Task: estimate the r2SCAN-D4//ωB97X-D3(BJ) result for the gas-phase reaction MoOCl4 + HOSiH2OSiH2OH → MoO(OSiH2OSiH2OH)Cl3 + HCl (second reactant: a molecular model of a pair of neighbouring silanols; surface modeled: silica) (remark: not checked against measurements; a proton relay through the neighboring OH wasn't searched, and can be far lower).
Answer: singlet TS enthalpy relative to isolated reactants (T = 298 K) -8.4 kJ/mol

Q: What does DFT (LDA) give for Al0.67Sc0.33N in the flat-layer P6_3/mmc-type hexagonal structure (planarity imposed), 16.7% of cation sites occupied by Ga (clamped to the wurtzite phase's (0001) plane at -2% biaxial strain, one quasi-random Al24Sc16Ga8N48 cell) (remark: not checked against measurements)?
A: The film energy relative to the wurtzite-type film is 373.5 meV per formula unit.